Compound  Symmetry  Method  Result
VMoIrCu  Pmmm  PET-OMat-S (machine-learned potential)  lowest zone-centre optic mode frequency (negative when imaginary) 117.6 1/cm
Zn5STe4  R3m  DFT (PBEsol)  lowest zone-centre optic mode frequency (negative when imaginary) 30.60 1/cm; average κL at room temperature 6.561 W m-1 K-1; κL perpendicular to c at room temperature 6.805 W m-1 K-1; isotropic average of the lattice thermal conductivity tensor at room temperature in the absence of isotopic disorder 6.711 W m-1 K-1